First-principles data

CaCu [Pnma]; r2SCAN meta-GGA; average Bader volume of Ca: 16.3 Å³; average Bader volume of Cu: 30.8 Å³
CuSe₂Zn [P3m1]; r2SCAN meta-GGA; average Bader volume of Cu: 14.6 Å³; average Bader volume of Zn: 14.3 Å³; average Bader volume of Se: 28.4 Å³
Zr2GeSiSe2 [P-4m2]; r2SCAN meta-GGA; average Bader volume of Zr: 13.7 Å³; average Bader volume of Ge: 19.3 Å³; average Bader volume of Si: 18.3 Å³; average Bader volume of Se: 24.4 Å³
Ir₄Sc₃Si₄ [Immm]; r2SCAN meta-GGA; average Bader volume of Sc: 10.4 Å³; average Bader volume of Ir: 22.0 Å³; average Bader volume of Si: 13.3 Å³